Ti6Si2BC (C2/m) by PBEsol+DMFT => computed energy band gap 0.00 eV
In3AlP3As (P3m1), (0001) plane strained biaxially by -1.5% by PBEsol => computed energy band gap 0.53 eV
In5GaP4Sb2 (Pmm2), +1.6% biaxial (010) strain at constant perpendicular cell length by M06-HF => computed energy band gap 4.77 eV
Y2OS2 (P4/nmm) by r²SCAN (remark: doubtful: the gap is so narrow that the bands may be crossed or inverted) => computed energy band gap 0.12 eV
C7H9N (C2/c), at 3 GPa by SCC-DFTB+LJ (tight binding) => computed energy band gap 4.22 eV
FeMn3Ni3 (R3m), uniaxially strained by +0.8% along [0001] by PBEsol => computed energy band gap 0.00 eV
Ni2AgSn (Ama2), at 2 GPa by PBEsol => computed energy band gap 0.00 eV
Ge6S3Se2Te (Cm) by HSE06 => computed energy band gap 0.39 eV
PdAuSi4 (P4/mmm) by PBEsol => computed energy band gap 0.00 eV
Ca2ZnIn2 (C2/m) by r²SCAN => computed energy band gap 0.00 eV
ZrNbO4 (Pmmm) by PBEsol => computed energy band gap 0.00 eV
GaAl3P3As (Pm) by HSE06 => computed energy band gap 2.01 eV
BaMgAgGa (R3m) by r²SCAN+D3(BJ) => computed energy band gap 0.00 eV
hexagonal Ni2In by rSCAN => computed energy band gap 0.00 eV
LaRhNiSnSb (P4/nmm) by PBEsol => computed energy band gap 0.00 eV
Mg2CdSnO4 (Imm2) by GW (G0W0@r²SCAN) => computed energy band gap 1.81 eV
dizirconium silicide (I4/mcm), uniaxially strained by +2.4% along [110] by TPSS => computed energy band gap 0.00 eV [observed: unstrained Zr2Si (tetragonal, I4/mcm): band gap 0 eV (metallic, no gap)]
Zr2TiV6Mn3 (Immm) by TASK => computed energy band gap 0.00 eV
ZrRhGa (P63/mmc) by PBEsol => computed energy band gap 0.00 eV
Mn4NiAl5 (P4/mmm) by WC => computed energy band gap 0.00 eV
yttrium hexaboride (Pm-3m) by HISS => computed energy band gap 0.00 eV
Sr2ZrPbO6 (P21/c) by HSE06 => computed energy band gap 3.75 eV
sulfur (R-3m), at 1.5 GPa by HSE06+D3(BJ) => computed energy band gap 0.00 eV [observed: S (native sulfur, Fddd) at ambient pressure: band gap 2.6 eV (approximate)]
Ta4CoNi (F222) by MS-B86bl => computed energy band gap 0.00 eV
MgCd2O3 (P3m1) by HISS => computed energy band gap 1.81 eV
molybdenum diselenide (C2/m), at 0.5 GPa by optPBE-vdW => computed energy band gap 0.00 eV [observed: MoSe2 (P63/mmc) at ambient pressure: band gap 1.09 eV (indirect, bulk)]
LaAu7O12 (Im-3) by r²SCAN => computed energy band gap 0.00 eV
Zr5Sb4 (P63/mcm), (11-20) plane strained biaxially by -3% by PBEsol => computed energy band gap 0.00 eV
Sc5Co (C2/m), (001) plane strained biaxially by -0.5% by GAM => computed energy band gap 0.00 eV
C6H7N3OS (P21/c), at 2 GPa by DD-r²SCANH => computed energy band gap 4.32 eV
Fe3Cu (Fm-3m) by r²SCAN => computed energy band gap 0.00 eV
Ga2Al2NAs3 (P-4m2), +2.25% biaxial strain in the (001) plane by HSE06 => computed energy band gap 1.35 eV